First-principles data

With PBEsol, we obtain for Zn4Cu2Mg (space group #166) a near-Fermi-level density of states (DOS, window half-width ≈ 0.2 eV) of 0.191 states/eV per atom. Calculations on a 2D slab of GeBi2S4 (space group #166) (1L nanosheet) with r2SCAN (remark: doubtful: it includes the strain energy of another functional's geometry) yield a heat of formation of -0.31 eV atom⁻¹. With PBEsol, we obtain for the (0001) facet of Pt4B (space group #166) (5.3 Å slab) a work function φ of 5.54 eV. With HSE06, we obtain for In2YKCl6 (space group #146) a calculated largest gap near E_F of 4.447 eV and a calculated HOMO-LUMO gap of 4.447 eV.